According to optB88-vdW//rev-vdW-DF2, the reaction AlH3(N(CH3)3)* → AlH3* + N(CH3)3* on Ir(111) precovered with 3.1 acac per nm² (1.61 nm² cell, acac: acetylacetonate) (remark: the same calculation in rev-vdW-DF2 missed its lab check on clean surfaces' barriers; a bond is so stretched that an adsorbate may be little more than its pieces; the layer rearranges into a higher form than its reference, and a lower one may exist; an adsorbed state may be short-lived; it may split as it lands; the layer has a lower arrangement that the search missed; the barrier may be far too high, as the path may not begin at the reactant's lowest pose; the search may have missed a lower arrangement of the layer; only an estimate, as no saddle converged) has an intrinsic activation energy of the surface step, from the adsorbed reactant of 1.51 eV.
At the RPBE//rev-vdW-DF2 level, the reaction Ru(PhEt)(chd)* → Ru(cyclo[CH2CHCHCHCHCH])(PhEt)* + H* on Ru(10-15) precovered with 5.9 NH per nm² (1.69 nm² cell, PhEt: ethylbenzene, chd: 1,3-cyclohexadiene) (remark: a bond is so stretched that an adsorbate may be little more than its pieces; the layer rearranges into a higher form than its reference, and a lower one may exist; an adsorbate's ring lies on the surface, and has nearly left its metal; it may split as it lands; the barrier may be far too high, as the path may not begin at the reactant's lowest pose; the search may have missed a lower arrangement of the layer; the barrier may be too low, as DFT didn't follow the whole path; the reactant is unbound in this method, so this means little) shows an intrinsic activation energy of the surface step, from the adsorbed reactant of 0.83 eV.